* sapphire (Al2O3), N_i, charge +1, spin 1, about C1 symmetry, nucleus: Al with 6 O at 1.79 to 1.99 Å, 2.4 Å from the atom with the most spin: r²SCAN on HSE06 geometries (remark: a lower, rearranged state exists; the ground state is unsure; the isotropic part lacks core polarization) isotropic ²⁷Al HFCC 12.3 MHz, axial part b of the aluminum-27 hyperfine interaction (A∥ = A_iso + 2b) 2.09 MHz
* wurtzite AlN [P63mc], vacancy of Al, charge -1, spin 1, about Cs symmetry, nucleus: Al with 4 N at 1.87 to 1.93 Å, 1.87 Å from the atom with the most spin, mean of 2 alike: PBEsol on HSE06 geometries (remark: the isotropic part lacks core polarization) isotropic ²⁷Al HFCC -10.5 MHz, axial part b of the aluminum-27 hyperfine interaction (A∥ = A_iso + 2b) 0.40 MHz